Simulation summary

gaseous In(CH3O)F2 / ωB97X-D3(BJ) / dipole moment μ 2.43 D
an isolated pair of neutral Mo and La atoms, lowest electronic state found, positive if the La end is positive / scalar-relativistic r²SCAN / permanent dipole moment (PDM) at R = 1.4 Å 1.05 D / permanent dipole moment (PDM) at R = 1.5 Å 1.20 D / permanent dipole moment (PDM) at R = 1.6 Å 1.39 D / permanent dipole moment (PDM) at R = 1.8 Å 1.99 D / permanent dipole moment (PDM) at R = 2 Å 4.04 D / permanent dipole moment (PDM) at R = 2.2 Å 4.26 D
gaseous TaF4(OEt) / PBE0-D3(BJ) / dipole moment 3.86 D / E(HOMO) -9.77 eV / theoretical E_gap (HOMO-LUMO) 8.01 eV / zero-point vibrational energy (ZPVE) 208.3 kJ mol⁻¹ / S⦵(298 K) 442 J/(mol K) / calculated harmonic wavenumber of the strongest IR absorption band 1144 cm⁻¹
gaseous TiCl(NH2)3 / PBE0-D3(BJ) / dipole moment 2.90 D / E(HOMO) -7.58 eV / theoretical E_gap (HOMO-LUMO) 6.23 eV / zero-point vibrational energy (ZPVE) 200.5 kJ mol⁻¹ / S⦵(298 K) 377 J/(mol K) / calculated harmonic wavenumber of the strongest IR absorption band 734 cm⁻¹
gaseous Ga(iPr-guan)3, from the crystal with space group P-1, 2 formula units per primitive cell, hypothetical packing copied from the In analogue / rev-vdW-DF2 / dipole moment μ 0.02 D / d_avg(Ga–N) 2.111 Å
an isolated pair of neutral Al and Pd atoms, lowest electronic state found, positive if the Pd end is positive / scalar-relativistic r²SCAN / permanent dipole moment (PDM) at R = 1.8 Å -0.30 D / permanent dipole moment (PDM) at R = 2 Å -0.20 D
gaseous TiCl4(C2H4) / PBE0-D3(BJ) / dipole moment 0.41 D / E(HOMO) -8.01 eV / theoretical E_gap (HOMO-LUMO) 4.38 eV / zero-point vibrational energy (ZPVE) 151.7 kJ mol⁻¹ / S⦵(298 K) 469 J/(mol K) / calculated harmonic wavenumber of the strongest IR absorption band 503 cm⁻¹
free pair of neutral titanium and technetium atoms, most stable electronic state found, plus sign indicates excess positive charge on the Tc side / scalar-relativistic r²SCAN / permanent dipole moment (PDM) at R = 0.25 Å 2.89 D / permanent dipole moment (PDM) at R = 0.3 Å 2.90 D / permanent dipole moment (PDM) at R = 0.35 Å 0.14 D / permanent dipole moment (PDM) at R = 0.4 Å -1.13 D / permanent dipole moment (PDM) at R = 0.45 Å -3.34 D / permanent dipole moment (PDM) at R = 0.5 Å -4.77 D
gaseous SiMe(SiH3), name: methyl(silyl)silicon / ωB97M-V without VV10//ωB97X-D3(BJ) / μ 1.09 D
gaseous GeCl2(py), name: dichloro(pyridine)germanium / ωB97M-V without VV10//ωB97X-D3(BJ) / μ 7.77 D
gaseous Si(NMe2)(OH), name: (dimethylamido)(hydroxo)silicon / ωB97M-V without VV10//ωB97X-D3(BJ) / μ 0.54 D
gaseous CH3OH / ωB97X-D3(BJ) / dipole moment μ 1.78 D
gaseous B(NEtMe)3 / PBE0-D3(BJ) / dipole moment 0.03 D / E(HOMO) -5.83 eV / theoretical E_gap (HOMO-LUMO) 5.58 eV / zero-point vibrational energy (ZPVE) 891.3 kJ mol⁻¹ / S⦵(298 K) 534 J/(mol K) / calculated harmonic wavenumber of the strongest IR absorption band 1467 cm⁻¹
gaseous Ti(C13H14Si)(NMe2)2 (C13H14Si has SMILES c1c[cH-]c([Si]2(c3cc[cH-]c3)CCC2)c1), from the crystal with space group P-1, 2 formula units per primitive cell, hypothetical packing copied from the Zr analogue / rev-vdW-DF2 / dipole moment μ 0.52 D / d_avg(Ti–N) 1.982 Å / d_avg(Ti–C) 2.484 Å
gaseous SiPh(OMe)3, name: trimethoxy(phenyl)silane / ωB97M-V without VV10//ωB97X-D3(BJ) / μ 0.97 D
gaseous CH2=C=O, name: ketene / ωB97M-V without VV10//ωB97X-D3(BJ) / μ 1.45 D / mean static electronic polarizability volume α′ 4.30 Å³
gaseous Al(CH2CHCH2)(C2H5)2 / PBE0-D3(BJ) / dipole moment μ 0.54 D / HOMO energy (E_HOMO) -6.53 eV / theoretical ΔE_HOMO-LUMO 5.86 eV / zero-point vibrational energy (ZPVE) 523.8 kJ mol⁻¹ / standard absolute entropy, 298 K 445 J/(mol K)
gaseous cyclo[C(CH3)CH2CH2CH2CH2CH] / PBE0-D3(BJ) / dipole moment μ 0.29 D / HOMO energy (E_HOMO) -6.56 eV / theoretical ΔE_HOMO-LUMO 6.40 eV / zero-point vibrational energy (ZPVE) 457.6 kJ mol⁻¹ / standard absolute entropy, 298 K 345 J/(mol K)
gaseous Y(OtBu)3 / PBE0-D3(BJ) / dipole moment 0.10 D / E(HOMO) -7.08 eV / theoretical E_gap (HOMO-LUMO) 5.69 eV / zero-point vibrational energy (ZPVE) 983.6 kJ mol⁻¹ / S⦵(298 K) 696 J/(mol K) / calculated harmonic wavenumber of the strongest IR absorption band 1048 cm⁻¹
gaseous BiEt2 / PBE0-D3(BJ) / dipole moment 0.40 D / E(HOMO) -5.33 eV / theoretical E_gap (HOMO-LUMO) 3.00 eV / zero-point vibrational energy (ZPVE) 339.1 kJ mol⁻¹ / S⦵(298 K) 388 J/(mol K) / calculated harmonic wavenumber of the strongest IR absorption band 3028 cm⁻¹
gaseous MoCl4(NMe2), name: tetrachloro(dimethylamido)molybdenum / ωB97M-V without VV10//ωB97X-D3(BJ) / μ 5.02 D
free pair of neutral yttrium and lead atoms, most stable electronic state found, plus sign indicates excess positive charge on the Pb side / scalar-relativistic r²SCAN / permanent dipole moment (PDM) at R = 0.8 Å -5.24 D / permanent dipole moment (PDM) at R = 0.9 Å -5.35 D / permanent dipole moment (PDM) at R = 1 Å -5.83 D / permanent dipole moment (PDM) at R = 1.1 Å -6.39 D / permanent dipole moment (PDM) at R = 1.2 Å -6.82 D / permanent dipole moment (PDM) at R = 1.3 Å -6.99 D
gaseous Pt(CH3)2CpCl / ωB97X-D3(BJ) / dipole moment μ 5.12 D
gaseous Fe(C5H5)2, from the crystal with space group P21/c, 2 formula units per primitive cell / rev-vdW-DF2 / dipole moment μ 0.00 D / lowest harmonic vibrational frequency 47 cm⁻¹ / d_avg(Fe–C) 2.033 Å
gaseous MoCl5(NHtBu), name: (tert-butylamido)pentachloromolybdenum / ωB97M-V without VV10//ωB97X-D3(BJ) / μ 5.59 D
free pair of neutral aluminum and xenon atoms, most stable electronic state found, plus sign indicates excess positive charge on the Xe side / scalar-relativistic r²SCAN / permanent dipole moment (PDM) at R = 1.2 Å 4.84 D / permanent dipole moment (PDM) at R = 1.3 Å 4.81 D / permanent dipole moment (PDM) at R = 1.4 Å 4.88 D / permanent dipole moment (PDM) at R = 1.5 Å 4.99 D / permanent dipole moment (PDM) at R = 1.6 Å 5.10 D / permanent dipole moment (PDM) at R = 1.8 Å 5.15 D
gaseous C2H5, name: ethyl radical / ωB97M-V without VV10//ωB97X-D3(BJ) / μ 0.32 D
an isolated pair of neutral Zr and Pt atoms, lowest electronic state found, positive if the Pt end is positive / scalar-relativistic r²SCAN / permanent dipole moment (PDM) at R = 1.4 Å -0.20 D / permanent dipole moment (PDM) at R = 1.5 Å -0.43 D / permanent dipole moment (PDM) at R = 1.6 Å -0.65 D / permanent dipole moment (PDM) at R = 1.8 Å -1.17 D / permanent dipole moment (PDM) at R = 2 Å -1.91 D
gaseous SiCl3OH / PBE0-D3(BJ) / dipole moment μ 1.58 D / HOMO energy (E_HOMO) -9.34 eV / theoretical ΔE_HOMO-LUMO 8.69 eV / zero-point vibrational energy (ZPVE) 51.9 kJ mol⁻¹ / standard absolute entropy, 298 K 352 J/(mol K)
gaseous SbI, name: antimony monoiodide / ωB97M-V without VV10//ωB97X-D3(BJ) / μ 1.45 D
gaseous Al(tBu)3, name: tris(tert-butyl)aluminium / ωB97M-V without VV10//ωB97X-D3(BJ) / μ 0.14 D
free pair of neutral nickel and indium atoms, most stable electronic state found, plus sign indicates excess positive charge on the In side / scalar-relativistic r²SCAN / permanent dipole moment (PDM) at R = 2.2 Å 0.20 D